Computed values

Q: What does DFT-r2SCAN give for trigonal MgPt2Zn3Si2 (No. 156)?
A: The average Bader charge of Mg is 1.64 e, the average Bader charge of Pt is -2.01 e, the average Bader charge of Zn is 0.41 e and the average Bader charge of Si is 0.58 e.